compound, case, theory, remark, result
cyclo[CH2CH2CH2CH2CH]* → cyclo[CH2CH2CH2CHCH]* + H* on Co(0001), -, harmonic transition-state theory on rev-vdW-DF2, this method missed its lab check on barriers, "log10 k_fwd (s⁻¹) at 200 °C 12.5; log10 k_fwd (s⁻¹) at 300 °C 12.6; log10 k_fwd (s⁻¹) at 400 °C 12.7; log10(k_rev/s⁻¹) at 300 °C, per site at unit coverages 8.3"
the reaction CH3NHC* → CH2NHC* + H* on Ru(10-11), -, harmonic transition-state theory on optB88-vdW//rev-vdW-DF2, the same calculation in rev-vdW-DF2 missed its lab check on barriers, "log10 k_fwd (s⁻¹) at 200 °C 5.0; log10 k_fwd (s⁻¹) at 300 °C 6.4; log10 k_fwd (s⁻¹) at 400 °C 7.3; log10(k_rev/s⁻¹) at 300 °C, per site at unit coverages 6.7"
surface reaction TiF* + H* → Ti* + HF* on the Al-terminated Al3Ti(110) surface, -, harmonic transition-state theory on rev-vdW-DF2, this method missed its lab check on barriers; a lower minimum lies just before the saddle, "log10 of the forward rate constant in s⁻¹ at 200 °C, per site at unit coverages -13.0; log10 of the forward rate constant in s⁻¹ at 300 °C, per site at unit coverages -8.3; log10 of the forward rate constant in s⁻¹ at 400 °C, per site at unit coverages -5.1"
AlH2I(a) → AlHI(a) + H(a) on IrAl(110)-Al/Ir, -, harmonic transition-state theory on rev-vdW-DF2, this method missed its lab check on barriers; a bond is so stretched that an adsorbate may be little more than its pieces, "log10 k_fwd (s⁻¹) at 200 °C 12.6; log10 k_fwd (s⁻¹) at 300 °C 12.8; log10 k_fwd (s⁻¹) at 400 °C 12.9; log10(k_rev/s⁻¹) at 300 °C, per site at unit coverages 9.9"
N2H4* decomposition to 2 NH2* on the (110) surface of molybdenum already carrying 2.3 cyclopentadienyl (Cp) groups per square nanometer, periodic surface cell of 1.75 square nanometres, harmonic transition-state theory on RPBE//rev-vdW-DF2, -, "log10 k_fwd (s⁻¹) at 200 °C 11.6; log10 k_fwd (s⁻¹) at 300 °C 11.9; log10 k_fwd (s⁻¹) at 400 °C 12.1; log10(k_rev/s⁻¹) at 300 °C, per site at unit coverages -12.4"
the reaction SiClI2* → SiClI* + I* on Si-terminated C54-TiSi2(111), -, harmonic transition-state theory on rev-vdW-DF2, this method missed its lab check on barriers, "log10 k_fwd (s⁻¹) at 200 °C 11.3; log10 k_fwd (s⁻¹) at 300 °C 11.5; log10 k_fwd (s⁻¹) at 400 °C 11.7; log10(k_rev/s⁻¹) at 300 °C, per site at unit coverages 9.7"
the reaction cyclo[C(CH2CH3)(SiH)CHCHCHCH]* → cyclo[C(CH2CH3)(Si)CHCHCHCH]* + H* on Si-terminated CoSi2(111), -, harmonic transition-state theory on r²SCAN+rVV10//rev-vdW-DF2, the same calculation in rev-vdW-DF2 missed its lab check on barriers, "log10 k_fwd (s⁻¹) at 200 °C 3.4; log10 k_fwd (s⁻¹) at 300 °C 5.0; log10 k_fwd (s⁻¹) at 400 °C 6.2; log10(k_rev/s⁻¹) at 300 °C, per site at unit coverages 1.2"
AlH3Cl* → AlH3* + Cl* on the Al-terminated RuAl(100) surface, -, harmonic transition-state theory on optB88-vdW//rev-vdW-DF2, the same calculation in rev-vdW-DF2 missed its lab check on barriers, "log10 k_fwd (s⁻¹) at 200 °C 6.8; log10 k_fwd (s⁻¹) at 300 °C 7.9; log10 k_fwd (s⁻¹) at 400 °C 8.7; log10(k_rev/s⁻¹) at 300 °C, per site at unit coverages 9.6"